## Fe₃Pt₂Ni₃ (space group P4mm, #99), neutral vacancy on the platinum sublattice (next to 8 Fe and 4 Ni), 32-atom cell, from the pure elements
PET-OMat-S (machine-learned potential) results
energy of formation: 2.40 eV

## SrLa₂SnO₆ (space group R3, #146), substitutional cerium impurity at the lanthanum site (site 2 of 2), 1 in 8
PBEsol+SOC results
remark: doubtful: the moment doesn't fit the electron count, so bands are partly filled on this k-mesh
total magnetic moment per cell: 0.872 μB
maximum atom-resolved spin moment: 0.841 μB
maximum absolute m_orb over all atomic sites: 0.588 μB

## 3C-silicon carbide (space group F4̄3m, #216), substitutional iron impurity at the silicon site, 1 in 27
PBEsol+DMFT results
largest long-lived d-shell local moment in the paramagnetic state: 0.103 μB
largest equal-time local magnetic moment of any d shell: 1.489 μB

## RaMn₂O₃ (space group C2/m, #12), neutral oxygen self-interstitial, 36-atom cell, from the pure elements
DFT (r2SCAN) results
energy of formation: -1.72 eV